| Crystal | Symmetry | Case | Functional | Result |
|---|---|---|---|---|
| Si9C | R3m | - | Tersoff (force field) | polycrystalline shear modulus in the Voigt-Reuss-Hill approximation 53.18 GPa; Hill Young's modulus E_H 141.8 GPa; elastic constant C11 230.1 GPa; elastic constant C12 110.7 GPa; elastic constant C13 91.40 GPa; elastic constant C33 226.0 GPa |
| IrPt | - | (010) slab, about 8 Å thick | DFT-r2SCAN | calculated band gap 0.00 eV |